Calculated properties

| Formula | System | Theory | Remark | ²⁷Al isotropic hyperfine coupling constant [MHz] | Axial part b of the aluminum-27 hyperfine interaction (A∥ = A_iso + 2b) [MHz] |
|---|---|---|---|---|---|
| w-AlN | Mn_Al defect, charge 0, spin 2, about C3v symmetry, nucleus: Al with 4 N at 1.89 to 1.90 Å, 3.06 Å from the atom with the most spin, mean of 3 alike | PBEsol on HSE06 geometries | the isotropic part lacks core polarization | 2.42 | 0.67 |